{"formula": "a-SiO₂ with a surface OH coverage of 4.1 per nm²", "case": "reaction WF6 → WF5* + F* (opening one of the surface's Si-O bonds), lateral cell area 1.45 nm², under 10 Pa of gas", "xc": "transition-state theory on r2SCAN+rVV10", "remark": "this method missed its lab check on sticking probabilities; one patch of a glass that a learned potential made; the slab has a lower form; with estimated vibrations", "log10 of the first-order pre-exponential factor for reaction of the adsorbed species in s⁻¹ at 250 °C": 10.6, "log10 of the first-order rate constant for reaction of the adsorbed species, in s⁻¹, at 250 °C": 3.3}